Simulation summary

* amorphous InGaZnO₄ with a low mass density of 5.53 g cm⁻³, Ga atom (bonded to 4 O; 3.59 Å from the defect) at interstitial H (charge -1; as H on metal; nearest metals In at 2.0 Å, In at 2.0 Å, Zn at 2.4 Å, Zn at 2.9 Å and In at 3.1 Å): HSE06 on r2SCAN geometries (remark: such values missed their lab check; a learned potential made the glass; usually not the lowest form at this charge) NQCC C_Q for Ga-71 12.8 MHz